Crystal, Case, Theory, Remark, Result
oxygen vacancy near the a-Al2O3/a-InGaZn4O7 interface, "z = 5.2 Å into a-Al2O3 (z = 0 at interface 1), bonding neighbors: 3 Al", HSE06, one site in one model; one charge is only metastable; a nearby site is lower; a lower state of another sort isn't counted; includes a wider rearrangement of the stack; not converged with the cell's size; a lower structure may be missing; this method missed its lab check, thermodynamic transition level ε(+2/0) relative to the valence band maximum of amorphous InGaZn4O7 3.90 eV; CTL (+2/0) depth below the a-InGaZn4O7 CBM -1.43 eV; thermodynamic transition level ε(+2/0) relative to the valence band maximum of amorphous Al2O3 4.05 eV; CTL (+2/0) depth below the a-Al2O3 CBM 1.39 eV
N_O point defect close to the interface of amorphous HfO2 on amorphous InGaZn4O7, "a-InGaZn4O7 side of interface 1, d = 6.7 Å", TASK, one site in one model; the glass itself may hold the carrier; includes a wider rearrangement of the stack; the same calculation in HSE06 missed its lab check, thermodynamic transition level ε(+3/+2) relative to the valence band maximum of amorphous InGaZn4O7 0.50 eV; thermodynamic transition level ε(+2/+1) relative to the valence band maximum of amorphous InGaZn4O7 0.72 eV; thermodynamic transition level ε(+2/0) relative to the valence band maximum of amorphous InGaZn4O7 0.74 eV; thermodynamic transition level ε(+1/-1) relative to the valence band maximum of amorphous InGaZn4O7 0.76 eV